First-principles data

compound	space group	system	functional	surface energy [J/m²]
Tl₉BiTe₆ (thallium bismuth telluride)	I4/m, no. 87	(103) surface plane	r2SCAN+rVV10	0.36